monoclinic Y<sub>2</sub>Pt<sub>2</sub>In<sub>3</sub> (001) surface (C2/m, #12), thickness t = 6.8 Å | r²SCAN | electron work function 4.1 eV
monoclinic chromium diarsenide (100) surface (C2/m, #12), thickness t = 3.8 Å | GGA-PBEsol | electron work function 4.6 eV
tetragonal V<sub>4</sub>N<sub>3</sub> (100) surface (I4/mmm, #139), thickness t = 10.1 Å | r²SCAN | electron work function 3.4 eV
tetragonal NbRhPtCu (100) surface (I-4m2, #119), thickness t = 5.9 Å | DFT-LDA | electron work function 5.0 eV
tetragonal CaCuAl (100) surface (I4/mmm, #139), thickness t = 6.5 Å | r²SCAN | electron work function 3.4 eV
CoCuSn2 (P-6m2), (11-20) surface, 8.0 Å film | HSE12s (remark: doubtful) | electron work function 4.6 eV
tetragonal LaNi<sub>4</sub>In<sub>6</sub> (001) surface (I-42m, #121), thickness t = 9.5 Å | HSE | electron work function 4.3 eV
tetragonal ScFeC<sub>2</sub> (100) surface (P4/nmm, #129), thickness t = 5.0 Å | GGA-PBEsol | electron work function 4.0 eV
Y3AsS2 (P-3m1), (11-20) surface, 9.8 Å film | GGA-PBEsol | electron work function 3.0 eV
tetragonal ScRuPtSn (100) surface (I-4m2, #119), thickness t = 8.6 Å | HSE | electron work function 3.9 eV
monoclinic PdNiSn (100) surface (P2<sub>1</sub>/m, #11), thickness t = 7.7 Å | SG4 | electron work function 4.3 eV
rhombohedral Zr<sub>2</sub>Ti<sub>2</sub>C<sub>3</sub>N (11-20) surface (R-3m, #166), thickness t = 4.7 Å | r²SCAN | electron work function 3.6 eV